Calculated properties

| Formula | System | Functional | Remark | ²⁷Al Fermi contact coupling A_iso [MHz] | Axial part b of the aluminum-27 hyperfine interaction (A∥ = A_iso + 2b) [MHz] |
|---|---|---|---|---|---|
| 2H-AlN | silicon–titanium complex (Si_Al–Ti_Al), charge +1, spin 1/2, about C1 symmetry, nucleus: Al with 4 N at 1.86 to 1.95 Å, 3.15 Å from the atom with the most spin | PBEsol on HSE06 geometries | the isotropic part lacks core polarization | 8.99 | 1.00 |